Calculated properties

Mo atom dissolved interstitially in amorphous GeS2, charge 0, mean over cells by DFT (r2SCAN) (remark: a learned potential made the glass; a saddle is unconfirmed) => Q_Bader(Mo) at the saddle point of the migration path 1.38 e, total magnetic moment at the transition state of migration 0.0 μB, distance from Mo to its nearest atom at the transition state of migration 2.15 angstrom, strain energy of the amorphous host at the migration saddle point 6.38 eV